{"compound": "free-standing slab model of the anatase (I41/amd) TiO2 (101) surface containing 6 cation layers", "system": "bare 2×1 supercell of 39 Å² with 1 La substituting for Ti and 1 interstitial H, dopants in cation layer 2 from the surface", "method": "PBEsol on r2SCAN+rVV10 geometries", "remark": "the same calculation in r2SCAN+rVV10 missed its lab check", "segregation energy E_seg relative to the centre of the film (negative if favourable) [eV per La]": -0.020}
{"compound": "Rh(cod)* + O* → Rh* + cyclo[CH(O)CH2CH2CHCHCH2CH2CH]* on Rh(100)", "system": "cod: 1,5-cyclooctadiene", "method": "r2SCAN+rVV10//rev-vdW-DF2", "remark": "this method puts whole depositions too far uphill", "reaction energy relative to isolated adsorbed species, without coadsorbate interactions [eV]": 0.55}
{"compound": "reaction Si3H8* → SiH3SiH2SiH2* + H* on Si-terminated MnP-type RhSi(011) (axes b < a < c) precovered with 12.6 Si per nm²", "system": "supercell area of 1.58 nm²", "method": "rev-vdW-DF2", "remark": "this method missed its lab check on clean surfaces' barriers; the search may have missed a lower arrangement of the layer", "activation energy from the adsorbed reactant [eV]": 0.31, "transition-state energy relative to the separately adsorbed products [eV]": 1.07, "ETS relative to the gas-phase reactant [eV]": -0.27}
{"compound": "the reaction cyclo[CH(CH3)CH2N(CH3)2SiHO]* → SiHN(CH2CH(CH3)(O))(CH3)2* on Ni(111)", "method": "r2SCAN+rVV10//rev-vdW-DF2", "remark": "the same calculation in rev-vdW-DF2 missed its lab check", "activation energy from the adsorbed reactant [eV]": 1.20}
{"compound": "the reaction Al(CH3)Br* → AlBr* + CH3* on Al-terminated D023-ZrAl3(110)", "method": "harmonic transition-state theory on rev-vdW-DF2", "remark": "this method missed its lab check on barriers", "log10 of the forward rate coefficient in s⁻¹ at 200 °C": 7.7, "log10 of the forward rate coefficient in s⁻¹ at 300 °C": 8.5, "log10 of the forward rate coefficient in s⁻¹ at 400 °C": 9.0, "log10 kb (s⁻¹ per site, unit coverages) at 300 °C": 12.0}
{"compound": "polar Pca2_1 Hf0.5Zr0.5O2(001) slab between the (110) faces of two tungsten electrodes shorted together", "system": "8 cation planes thick, ordered alloy, bcc W strained to fit the film, single domain, polarization counted from cubic fluorite, with Sn in place of all the outermost cations at its top interface, polarized away from the top interface", "method": "r2SCAN+rVV10", "remark": "not checked against measurements; an interface reacted", "P⊥ (E = 0, mid-film structure, vs. cubic fluorite) [μC cm⁻²]": 51.2, "electric displacement at the centre of the film [μC cm⁻²]": 50.7, "out-of-plane strain at the film centre with respect to bulk constrained to the same in-plane lattice [%]": -0.1}
{"compound": "reaction Al(CH3)3* → Al(CH3)2* + CH3* on Al/Co-terminated CoAl(110) precovered with 6.6 CH3 per nm²", "system": "supercell area of 0.91 nm²", "method": "harmonic transition-state theory on rev-vdW-DF2", "remark": "this method missed its lab check on clean surfaces' barriers; the layer rearranges into a higher form than its reference, and a lower one may exist; only an estimate, as no saddle converged; DFT didn't follow the whole path", "log10 of the forward rate coefficient in s⁻¹ at 200 °C": -8.5, "log10 of the forward rate coefficient in s⁻¹ at 300 °C": -5.3, "log10 of the forward rate coefficient in s⁻¹ at 400 °C": -3.1, "log10 of the reactive sticking coefficient at 300 °C, neglecting site blocking by the layer": -17.8}
{"compound": "otherwise clean silicon(001)-2×1, strained by −1.5% in-plane", "system": "reaction SiH2Cl* → SiHCl* + H* (decomposition of an adsorbed fragment; the group's H moves to a surface Si atom that is three or more bonds from its site, and its Si atom bonds to a surface Si atom that is two bonds from its site) at the two atoms of one dimer (Si-SiH2Cl and Si-Cl), 2.29 nm² supercell", "method": "rev-vdW-DF2//r2SCAN+rVV10", "remark": "not checked against measurements; a bare dimer is flat rather than buckled in some state; the reference surface relaxed to a lower form", "reaction energy [eV]": -0.19, "ΔEr to the product at the lowest-energy site found [eV]": -0.79}
{"compound": "zinc-blende GaAs", "space_group": "F-43m", "system": "Te on As's site next to interstitial H, in its lowest form at each charge", "method": "DD-r2SCAN", "remark": "the pair may not be bound", "lowest diagonal component of the elastic dipole tensor in its principal axes, for charge state +2 and a Fermi level at the valence band edge (positive if it swells the crystal) [eV]": 11.4, "second-largest principal value of the elastic dipole tensor Pij at q = +2 with the Fermi level at the valence band edge (positive sign for expansion) [eV]": 12.1, "most positive principal value of the elastic dipole tensor for charge state +2, Fermi level pinned at the VBM (positive for an expansive defect) [eV]": 15.4}
{"compound": "O vacancy plus F close to the interface between monoclinic-phase HfO2(001) and amorphous SiO2", "system": "at a depth of 6.2 Å in amorphous SiO2 from interface 1", "method": "r²SCAN", "remark": "one site in one model; includes a wider rearrangement of the stack; not checked against measurements", "binding energy (positive if bound) relative to a free F atom (Fermi level at the VBM of monoclinic HfO2) [eV]": 4.61}
{"compound": "wurtzite GaN", "space_group": "P63mc", "system": "manganese atom occupying a gallium lattice site next to a fluorine atom occupying a nitrogen lattice site, charge +1, spin 5/2, about Cs symmetry, nucleus: Ga with 4 N at 1.91 to 1.97 Å, 3.2 Å from the atom with the most spin, mean of 2 alike", "method": "r2SCAN on HSE06 geometries", "e²qQ/h for ⁶⁹Ga [MHz]": 8.69, "Voronoi spin population of the atom [electrons]": 0.009}
{"compound": "reaction Ir(Me-amd)(CO)2* → Ir(Me-amd)(CO)* + CO* on Ir(111) precovered with 6.2 CH3 per nm²", "system": "1.61 nm² cell, Me-amd: N,N'-dimethylacetamidinate", "method": "rev-vdW-DF2", "Ir-C bond length in the transition state (breaking bond) [Å]": 2.87, "TS imaginary mode frequency with a frozen slab (absolute value) [cm-1]": 182, "net Bader charge of the adsorbate at the transition state [e]": -0.01, "ZPE difference between transition state and initial state [eV]": -0.03}
{"compound": "amorphous In-Ga oxide (In:Ga = 3:1)", "system": "O atom (of a hydroxyl; neighbours In at 2.24 Å (which has 6 O), In at 2.28 Å (5 O), In at 2.33 Å (6 O); H at 1.004 Å; 1.0 Å from the defect) at interstitial H (charge +1; as a hydroxyl; nearest metals In at 2.6 Å, In at 2.6 Å, In at 2.6 Å, In at 2.8 Å and In at 3.2 Å), 1 eV broadening, energy scale calibrated to ZnO's measured peak", "method": "r2SCAN with a full core hole", "remark": "not checked against measurements; a learned potential made the glass; includes a lasting rearrangement of the glass", "oxygen K-edge photoabsorption cross section at peak 1 of 2 [Mb]": 0.71, "O K-edge XAS intensity at the top of peak 2 of 2 (as a cross section) [Mb]": 1.45}
{"compound": "OsSi", "space_group": "Pm-3m", "system": "osmium vacancy next to the carbon interstitial", "method": "r²SCAN", "remark": "not checked against measurements", "defect formation energy relative to the lowest-energy C site at the Os-rich limit where a native defect becomes spontaneous [eV]": 1.69, "defect formation energy relative to the lowest-energy C site at the Si-rich limit where a native defect becomes spontaneous [eV]": 0.00, "relative formation energy of C (most stable site = 0) at chemical potentials midway between the two limits [eV]": 0.10}
{"compound": "the reaction HCOOH* → CHOH* + O* on Ru(0001) precovered with 2.0 CH2CHCHCH2 per nm²", "system": "1.02 nm² cell", "method": "harmonic transition-state theory on r2SCAN+rVV10//rev-vdW-DF2", "remark": "the same calculation in rev-vdW-DF2 missed its lab check on clean surfaces' barriers; any barrier to entering the layer is left out", "log10 of the reactive sticking coefficient at 300 °C, neglecting site blocking by the layer": -2.8}
{"compound": "bare W(110)", "system": "B atom (in BH2; bonded to 2 H, and to 4 W of the surface) of the adsorbed product of the step BH3 → BH2* + H*, coverage 0.88 per nm²", "method": "PBEsol ΔSCF on r2SCAN+rVV10 geometries", "remark": "its lab check passed, but had no case like this; the product may have lower forms", "B 1s binding energy (referenced to the Fermi level, calibrated to one measured line) [eV]": 188.58}